Computed values

Crystal  System  Theory  Remark  d_NN of Mg [Å]
an extra Mg atom in amorphous SnO2  charge +2, mean over cells' lowest sites  r²SCAN  this method missed its lab check; a learned potential made the glass  1.95